Computed values

With r2SCAN+rVV10, we obtain for a free-standing (001) film of 6 cation layers cut from antipolar orthorhombic (Pbca) HfO2 (indexed on a 10.0 × 5.2 × 5.0 Å cell, bare, doped with 1 Al for Hf and 1 interstitial H per 52 Å² cell, dopants in the outermost cation layer) (remark: this method missed its lab check) an energy change on moving Al from the slab center to the given site (negative if downhill) of -2.208 eV per Al.
With r2SCAN + T-matrix, we obtain for Y on B's site in cubic BAs (F-43m) (charge +2, Y relaxed off the site) (remark: not checked against measurements; rough, as its electronic state depends on the k-points; sensitive to a small gap between the defect's levels) a lowest phonon scattering resonance frequency (sharp or broad) from phase-shift analysis of 2.0 THz.
With HSE06 hybrid DFT, we obtain for a Hf atom (bonded to 6 O at 1.91 to 2.20 Å; 6.0 Å from the defect's centre; 1.7 Å into the monoclinic HfO2 from the interface) at interstitial H (charge -1; 4.2 Å into the monoclinic HfO2 from the interface) in a stack of m-phase HfO<sub>2</sub>(001) on an amorphous SiO<sub>2</sub> layer (remark: one small model of the interface) a ground-state IAO charge of Hf of 1.50 e.
Calculations on C on O's site in α-Al2O3 (R-3c) (neutral, 2 unpaired electrons, 1e20 defects/cm³) with PBEsol (partly with r2SCAN force constants) + T-matrix and Boltzmann transport (remark: the same calculation in r2SCAN missed its lab check; leaves out scattering by the defect's spin or reorientation) yield an average inverse relaxation time for phonon-defect scattering at 2 THz (force-constant change ΔK only) of 0.15 ns⁻¹, an average inverse relaxation time for phonon-defect scattering at 3 THz (force-constant change ΔK only) of 0.85 ns⁻¹, an average inverse relaxation time for phonon-defect scattering at 4 THz (force-constant change ΔK only) of 3.0 ns⁻¹, an average inverse relaxation time for phonon-defect scattering at 6 THz (force-constant change ΔK only) of 42 ns⁻¹, an average inverse relaxation time for phonon-defect scattering at 8 THz (force-constant change ΔK only) of 58 ns⁻¹ and an average inverse relaxation time for phonon-defect scattering at 12 THz (force-constant change ΔK only) of 81 ns⁻¹.
With HSE06 on r2SCAN geometries, we obtain for an O atom (bonded to 2 In and 1 Ga at 1.81 to 2.14 Å) in amorphous In-Ga-Zn oxide (In:Ga:Zn = 3:2:1) (defect-free, quenched sample 7) (remark: such values missed their lab check; a learned potential made the glass) a C_Q (e²qQ/h) of ¹⁷O of 5.47 MHz.
With transition-state theory with Eckart tunneling on r2SCAN-D4//ωB97X-D3(BJ), we obtain for the gas-phase protolysis SiH(N(CH3)2)3 + HCOOH → Si(N(CH3)2)3(OCHO) + H2 (remark: the same calculation in ωB97M-V missed its lab check on rates) a log10 rate constant (cm3 molecule-1 s-1, 100 °C, high-P limit) of -28.7, a log10 rate constant (cm3 molecule-1 s-1, 200 °C, high-P limit) of -25.9, a log10 rate constant (cm3 molecule-1 s-1, 300 °C, high-P limit) of -24.1 and a log10 rate constant (cm3 molecule-1 s-1, 400 °C, high-P limit) of -22.8.
Calculations on a V_S–F complex near the a-Al<sub>2</sub>O<sub>3</sub>/1L-MoS<sub>2</sub> interface (1.5 Å into the monolayer MoS2 from interface 1) with r2SCAN+rVV10 (remark: one site in one model; the same calculation in HSE06 missed its lab check) yield an E<sub>t</sub> − E<sub>V</sub> (+1/0, ML MoS<sub>2</sub>) of 1.11 eV and an E<sub>t</sub> − E<sub>V</sub> (0/-1, ML MoS<sub>2</sub>) of 1.72 eV.
Calculations on La replacing Al, plus added H, near the interface of an amorphous Al<sub>2</sub>O<sub>3</sub> layer on amorphous InGaZnO<sub>4</sub> (1.1 Å into the amorphous Al2O3 from interface 1) with r2SCAN meta-GGA (remark: one site in one model; shallow levels aren't counted; includes a wider rearrangement of the stack) yield a lowest-formation-energy charge state across the whole amorphous InGaZnO<sub>4</sub> band gap of 1 e.
Calculations on an F atom (bonded to 3 Co of the surface) of reacted CF2 (split into CF (on Co) and F (on Co)) on uncovered (0001) face of cobalt (coverage 1.19 per nm²) with r2SCAN on r2SCAN+rVV10 geometries (remark: other products may be lower) yield a F Bader charge (ground state) of -0.70 e, a final-state Bader charge of F, including the core-hole charge of -0.06 e and a number of electrons gained by the adsorbate on core-hole formation from Bader analysis, which overestimates the charge transfer of 0.38.
With ωB97X-D3(BJ), we obtain for the reactant complex of the gas-phase ligand exchange Ir(Me-amd)(CO)2 + AlH3 → IrH(CO)2 + AlH2(Me-amd) (singlet; Me-amd: N,N'-dimethylacetamidinate) an entropy change from the isolated reactants at 298 K and 1 bar of -162.6 J/(mol K) and a Hirshfeld partial charge summed over the first reactant's atoms of 0.36 e.
With rev-vdW-DF2, we obtain for the surface reaction cyclo[CCCH<sub>2</sub>CH<sub>2</sub>CCHCH<sub>2</sub>CH<sub>2</sub>](ads) → cyclo[CCCH<sub>2</sub>CH<sub>2</sub>CCCH<sub>2</sub>CH<sub>2</sub>](ads) + H(ads) on Ir(100) (remark: this method missed its lab check) an activation energy from the adsorbed reactant of 0.11 eV.
Calculations on Sc incorporated on the Hf sublattice neighboring Sc incorporated on the Hf sublattice (Sc<sub>Hf</sub>–Sc<sub>Hf</sub>) in m-HfO<sub>2</sub> (charge -1, spin 1/2, about C1 symmetry, nucleus: O with 2 Hf at 2.03 to 2.11 Å and 1 Sc at 2.06 Å, 2.81 Å from the atom with the most spin) with r2SCAN on HSE06 geometries (remark: this charge is never the stable one; in a test radical the isotropic part was over 25% off the all-electron value) yield an isotropic ¹⁷O HFCC of -10.3 MHz and a uniaxial hyperfine constant b of the oxygen-17 nucleus (A∥ = a + 2b) of -9.52 MHz.
Calculations on the reaction Ru(chd)* → Ru(cyclo[CH2CHCHCHCHCH])* + H* on Al/Ru-terminated RuAl(110) (chd: 1,3-cyclohexadiene) with rev-vdW-DF2 (remark: the barrier may be too low, as DFT didn't follow the whole path) yield a stretched C-H bond length in the TS geometry (bond breaking) of 1.48 Å, a magnitude of the imaginary frequency at the transition state in the rigid-slab approximation of 799 cm-1, a transition-state net Bader charge of the adsorbate of -0.10 e and a ZPE correction to E<sub>a</sub>,fwd of -0.13 eV.
With RPBE on r2SCAN+rVV10 geometries, we obtain for a shorted capacitor of polar (Pca21) Hf0.5Zr0.5O2 (111) between Ru(0001) electrodes (6 cation planes thick, ordered alloy, hcp Ru strained to fit the film, abrupt single-domain model, polarization counted from cubic fluorite, with Nb in place of the metal of the electrode's first plane at its top interface, polarized toward the top interface) (remark: not checked against measurements; the film became distorted at an interface) an electric field in the film perpendicular to the interfaces (positive in the polarisation direction) of -3.4 MV/cm.
Calculations on SiH3SiH2SiH2 adsorbed on Si-terminated TaSi2(10-12) precovered with 3.9 N(CH3)2 per nm² (1.53 nm² cell) with rev-vdW-DF2 (remark: the surface itself rearranges; the layer rearranges into a higher form than its reference, and a lower one may exist; an adsorbed state may be short-lived) yield a Bader net charge Q<sub>ads</sub> of -0.82 e, a work function change upon adsorption, ΔΦ of 0.27 eV and a highest harmonic vibrational frequency of the adsorbate of 2204 cm-1.
Calculations on Fe incorporated on the In sublattice (Fe<sub>In</sub>) in cubic ordered In<sub>0.25</sub>Al<sub>0.75</sub>P (No. 215) (an ordered alloy) with DD-RSH-CAM yield a distance between Fe and its nearest neighbor P in the 0 charge state of 2.41 Å, a Δr(Fe) from the lattice site, q = 0 of 0.00 Å, a distance between Fe and its nearest neighbor P in the -1 charge state of 2.45 Å and a Δr(Fe) from the lattice site, q = -1 of 0.00 Å.
With HSE06 ΔSCF on HSE06+D3(BJ) geometries, we obtain for a Si atom (bonded to 3 O at 1.61 to 1.66 Å and 1 Si at 2.35 Å; 1.3 Å from the defect's centre; 2.0 Å into the amorphous SiO2 from the interface) at an O vacancy (charge 0; 1.8 Å into the amorphous SiO2 from the interface) in a stack of a-SiO<sub>2</sub>-coated MoS<sub>2</sub> monolayer (remark: atoms' shifts narrowly missed their lab check; one small model of the interface; the frozen core made Si's shifts 12% too large in test molecules) a Si 2p binding energy shift relative to the average inside the defect-free amorphous SiO<sub>2</sub> of -1.20 eV.
With harmonic transition-state theory on rev-vdW-DF2, we obtain for the breakup of the adsorbed cobalt complex Co(cyclo[CCHCHCHCH])(CO)<sub>2</sub> into surface-bound Co(CO)<sub>2</sub> and cyclo[CCHCHCHCH] fragments on CoAl(110) terminated by aluminum and cobalt (remark: this method missed its lab check on barriers; a ligand is bound by another atom than usual; no saddle, and the path may rise further) a lg(k<sub>rev</sub>/s⁻¹) at 300 °C, site-normalised, unit coverages of 6.3.
With HSE06 ΔSCF on r2SCAN+rVV10 geometries, we obtain for a Si atom (bonded to 2 H and 2 Cl, and to O of the surface) of intact adsorbed SiH2Cl2 on hydroxylated anatase TiO<sub>2</sub>(001) surface (4.7 terminal OH/nm²) (coverage 0.78 per nm²) (remark: not checked against measurements; the real surface's full reconstruction is left out; partly dissociated, with a bond stretched by over 18%) a Si 2p3/2 binding energy shift with respect to Si bound to 2 H and 2 Cl atoms in gaseous SiH<sub>2</sub>Cl<sub>2</sub> of -1.08 eV.
With r2SCAN + one-dimensional multiphonon theory with HSE06 coupling, we obtain for Cu incorporated on the Al sublattice (Cu<sub>Al</sub>) in rhombohedral perovskite LaAlO<sub>3</sub> (net spin 1 μB at charge +1 and 2 μB at charge 0) (remark: from an extrapolated curve; such values missed their lab check badly, and real capture can be far faster) a direct multiphonon-emission cross section for valence-band hole capture at 300 K, q = 0 of 4.1e-17 cm².
Calculations on I incorporated on the C sublattice (I<sub>C</sub>) in zinc-blende SiC (charge +1) with r2SCAN meta-GGA yield an I-Si bond length (4 nearest Si atoms) of 2.44 Å and a stretching force constant between iodine and each of its 4 nearest silicon atoms of 8.1 eV/Å².
Calculations on the reaction Ru(C6H6)(chd)* → Ru(chd)* + C6H6* on Ru(10-15) precovered with 5.9 NH per nm² (1.69 nm² cell, chd: 1,3-cyclohexadiene) with harmonic transition-state theory on optB88-vdW//rev-vdW-DF2 (remark: the same calculation in rev-vdW-DF2 missed its lab check on clean surfaces' barriers; the layer rearranges into a higher form than its reference, and a lower one may exist; the search may have missed a lower arrangement of the layer; may be too fast, as any rise to the separated fragments isn't counted) yield a decadic logarithm of the forward rate coefficient in s⁻¹ at 200 °C of 7.6, a decadic logarithm of the forward rate coefficient in s⁻¹ at 300 °C of 8.6, a decadic logarithm of the forward rate coefficient in s⁻¹ at 400 °C of 9.3 and a log10 γ (reaction probability per gas-phase collision with the surface, no blocking by the layer, 300 °C) of 0.0.
Calculations on a B-on-N antisite defect (B<sub>N</sub>) in cubic BN (No. 216) (charge +3, spin 1/2, about C1 symmetry, nucleus: N with 4 B at 1.48 to 1.58 Å, 2.69 Å from the atom with the most spin) with HSE06 hybrid DFT (remark: this charge is never the stable one) yield a ¹⁴N isotropic hyperfine coupling constant of 4.46 MHz, a nitrogen-14 anisotropic hyperfine parameter (A∥ − a)/2 of 2.08 MHz, a ¹⁴N NQCC of 0.29 MHz, an electric field gradient asymmetry parameter of 0.89, a Voronoi spin population of the atom of 0.031 electrons and a net s-electron spin within the atom's projector augmented-wave sphere of 0.002 electrons.
With r2SCAN+rVV10, we obtain for a 3-atom In cluster on CH<sub>3</sub>-terminated Si(111), with one CH<sub>3</sub> per top-layer Si atom (lowest flat-lying form) a closest In···In contact within the cluster of 2.90 Å, a closest contact with a surface H atom of 3.15 Å, a net atomic charge summed over the cluster, Bader method of 0.08 e, a net spin magnetisation of the cluster by Hirshfeld partitioning of 2.8 Bohr magnetons and a cluster–substrate binding energy excluding the relaxation of the detached cluster (positive = bound) of 0.39 eV.
With r2SCAN meta-GGA, we obtain for a Ga atom (bonded to 4 O; 2.77 Å from the defect) at an O vacancy holding one H (charge +1; as H on metal; the missing O was bonded to 3 Ga; nearest metals Ga at 1.8 Å, Ga at 1.8 Å, Ga at 2.0 Å, Zn at 2.9 Å and Ga at 3.0 Å) in amorphous GaZnO_x (Ga/Zn = 5/1) (remark: not checked against measurements; a learned potential made the glass; without the cell's charged background, about 0.2 eV higher per unit of positive charge; with the core hole its sign may differ) a Ga 1s binding energy shift without final-state effects, relative to the Ga average in the defect-free film of -0.17 eV and a defect-induced initial-state shift in the Ga 1s binding energy of the same atom of 0.01 eV.
With G0W0@ωB97X-D3(BJ)//ωB97X-D3(BJ), we obtain for gaseous PH2Et (name: ethylphosphine) an IE of occupied level 1, numbered from the top with degenerate levels merged of 9.6 eV, an IE of occupied level 2, numbered from the top with degenerate levels merged of 12.0 eV, an IE of occupied level 3, numbered from the top with degenerate levels merged of 12.7 eV, an IE of occupied level 4, numbered from the top with degenerate levels merged of 13.5 eV, an IE of occupied level 5, numbered from the top with degenerate levels merged of 13.7 eV and an IE of occupied level 6, numbered from the top with degenerate levels merged of 14.8 eV.
Calculations on atomic fluorine adsorbed on the (111) surface of cubic Rh (No. 225) (unreconstructed, with the B step (close-packed, with a triangular microfacet), on the vicinal (332) surface with terraces 12.3 Å wide, one F per 8.0 Å of step, with F in the terrace's middle, in an hcp hollow, bonded to 3 Rh of the terrace) with GGA-PBEsol yield a vertical distance above the unrelaxed terrace plane of 1.61 Å and a minimum F-Rh distance of 2.25 Å.
Calculations on interstitial Pd in ZrSi2 (Cmcm) with PBEsol on r2SCAN geometries (remark: not checked against measurements) yield a dissolution energy of Pd, referenced to bulk Pd of -0.16 eV.
Calculations on (0001)-oriented wurtzite Al<sub>0.67</sub>Sc<sub>0.33</sub>N sandwiched between bottom Pt(111) and top Pd(111) in short circuit (8 cation planes thick, ordered alloy with zigzag chains of the rarer cation, fcc Pt and fcc Pd strained to fit the film, abrupt single-domain model, polarized toward the top interface) with RPBE on r2SCAN+rVV10 geometries (remark: the same calculation in HSE06 missed its lab check) yield an n-type Schottky barrier with polarisation pointing away from the interface of 1.60 eV, an n-type SBH (polarization into the interface) of 1.60 eV, a Φ<sub>p</sub> (P pointing away from the interface) of 1.32 eV and a φ<sub>Bp</sub> at the interface where P points from the film into the electrode of 1.33 eV.
With PBE0-D3(BJ) on r2SCAN+rVV10 geometries, we obtain for the reaction Si-O + HBr → Si-Br + H-O of one molecule with one Si-O bond in BPSG dielectric containing three boron and two phosphorus atoms per 14 silicon atoms (represented by Si<sub>28</sub>B<sub>6</sub>P<sub>4</sub>O<sub>75</sub>) (at one 1.62 Å bond picked for a low transition state, with the attacked Si bonded to 4 O, and the leaving O to 2 Si at an angle of 137° to the bond) (remark: the same calculation in r2SCAN+rVV10 missed its lab check on reaction energies; the glass is a bond-switching model) a Δ<sub>r</sub>E relative to the infinitely separated molecule and glass, negative if exoergic of 0.66 eV.
Calculations on a free-standing 0.65 nm diameter [0001] nanowire of Re (P63/mmc) (10 atoms per repeat) with r2SCAN meta-GGA (remark: not checked against measurements) yield an energy ΔE above the bulk crystalline phase (T = 0 K) of 1.954 eV per atom and a (E − E<sub>bulk</sub>)/A at 0 K (A the nominal surface area) of 3.45 J/m².
Calculations on the gas-phase ligand exchange MoO2(acac)2 + SiH(CH3)3 → MoH(O)2(acac) + Si(CH3)3(OC(CH3)(CHC(CH3)(O))) (acac: acetylacetonate) with ωB97M-V//ωB97X-D3(BJ) (remark: not checked against measurements; part of the path wasn't followed, so the barrier may be higher) yield a singlet TS enthalpy relative to isolated reactants (T = 298 K) of 128.7 kJ mol⁻¹.